1. Ba2HfSe4 (P21/m): DFT (PBEsol) computed smallest valence-to-conduction band gap at the same k-point 1.922 eV